Simulation summary

PBEsol gives a (110)-oriented surface of orthorhombic PdNiGeSi (No. 25) (9.4 Å thin film) (remark: doubtful: it includes the strain energy of another functional's geometry) a surface energy γ of 0.9 J/m^2.

PBEsol gives BaSrTiSnO6 (Pmmm) a volume per atom of 13 A^3/atom.

PBE gives a (110)-oriented surface of rock-salt titanium carbide (10.7 Å thin film) a work function of 4.0 eV. Measurements on it find a work function of 3.7 eV ((110) face).

PBE+D3(BJ) predicts that a sheet of 2H-SnS2 (P-3m1) (2 layers) has a cleavage energy Ecl of 0.3 J/m^2.

PET-OMAD-S (machine-learned potential) predicts that orthorhombic Cd₃In (No. 71) has a ΔEf of 0.0 eV/atom.

r2SCAN gives the (001) surface of Al2Cu (P2/m) (13.2 Å film) (remark: doubtful: it includes the strain energy of another functional's geometry) a surface energy γ of 1.0 J/m^2.

r2SCAN+rVV10 gives the (100) surface of orthorhombic NiGe (Pnma) (5.3 Å film) a density of states within about 0.2 eV of the Fermi energy of 0.582 states/eV per atom.

PBE gives the (001) surface of anatase-type SnO2 (I41/amd) (10.4 Å film) a computed electronic band gap of 0.0 eV. Experimentally, bulk SnO2 (phase not stated) has a band gap of 3.5 eV (before swift heavy ion irradiation).

PBE+D3(BJ) gives a freestanding sheet of monoclinic TaNbO₂S₂ (No. 8) (layer count 1) a density of states within about 0.2 eV of the Fermi energy of 0.385 states/eV per atom.

rev-vdW-DF2 predicts that a (010) film of NiSi2P3 (about 11 Å thick (on the ordered crystal's own axes), with Sb for the outermost P) has a density of states within about 0.2 eV of the Fermi energy of 0.427 states/eV per atom.

PBEsol predicts that a (112̄0)-oriented surface of trigonal In₂AlAsSb₂ (No. 156) (6.7 Å thin film) (remark: doubtful: it includes the strain energy of another functional's geometry) has a surface energy γ of 0.6 J/m^2.

PBEsol predicts that a (112̄0)-oriented surface of trigonal Li₂ClBr (No. 156) (16.0 Å thin film) has a surface energy γ of 0.2 J/m^2.